Simulation summary

* aqueous-phase [AuBr4]−, square planar, singlet: ωB97M-V/SMD//B3LYP-D4 with no outer waters intrinsic atomic orbital (IAO) charge of the Au atom 0.94 e, average net charge per Br ligand from IAO population analysis -0.48 e
* aqueous-phase [AuCl(OH)]−, linear, singlet: ωB97M-V/SMD//B3LYP-D4 with no outer waters intrinsic atomic orbital (IAO) charge of the Au atom 0.40 e, IAO charge on the Cl ligand -0.69 e, hydroxide ligand IAO charge -0.71 e, IAO charge on the most positive H 0.377 e
* aqueous [Au(C3H4N2)(OH)], linear, singlet, ligand bound by 1 ring N, protonated at ring N; ligand, in any protonation state: imidazole: ωB97M-V/SMD//B3LYP-D4 with no outer waters intrinsic atomic orbital (IAO) charge of the Au atom 0.46 e, intrinsic atomic orbital charge on the imidazole ligand 0.24 e, hydroxide ligand IAO charge -0.71 e, IAO charge on the most positive H 0.379 e
* aqueous-phase [Au(C2O4)(H2O)]−, linear, singlet, ligand bound by 1 carboxyl O; ligand, in any protonation state: oxalate: ωB97M-V/SMD//B3LYP-D4 with no outer waters intrinsic atomic orbital (IAO) charge of the Au atom 0.54 e, intrinsic atomic orbital charge on the oxalate ligand -1.72 e, q_IAO(H2O ligand) 0.18 e, IAO charge on the most positive H 0.453 e
* aqueous-phase [Au(NH2OH)(H2O)]+, linear, singlet, ligand bound by 1 amine N, protonated at O on N; ligand, in any protonation state: hydroxylamine: ωB97M-V/SMD//B3LYP-D4 with no outer waters intrinsic atomic orbital (IAO) charge of the Au atom 0.55 e, q_IAO(NH2OH ligand) 0.26 e, q_IAO(H2O ligand) 0.19 e, IAO charge on the most positive H 0.455 e
* aqueous-phase [Au(C2H3N3)(H2O)]+, linear, singlet, ligand bound by 1 ring N, protonated at ring N; ligand, in any protonation state: 1,2,4-triazole: ωB97M-V/SMD//B3LYP-D4 with no outer waters intrinsic atomic orbital (IAO) charge of the Au atom 0.55 e, intrinsic atomic orbital charge on the 1,2,4-triazole ligand 0.27 e, q_IAO(H2O ligand) 0.18 e, IAO charge on the most positive H 0.454 e
* aqueous-phase [Au(C6H5N3)(H2O)]+, linear, singlet, ligand bound by 1 ring N, protonated at ring N; ligand, in any protonation state: benzotriazole: ωB97M-V/SMD//B3LYP-D4 with no outer waters intrinsic atomic orbital (IAO) charge of the Au atom 0.56 e, intrinsic atomic orbital charge on the benzotriazole ligand 0.26 e, q_IAO(H2O ligand) 0.18 e, IAO charge on the most positive H 0.455 e
* aqueous-phase [AuCl4]−, square planar, singlet: ωB97M-V/SMD//B3LYP-D4 with no outer waters intrinsic atomic orbital (IAO) charge of the Au atom 1.10 e, average net charge per Cl ligand from IAO population analysis -0.53 e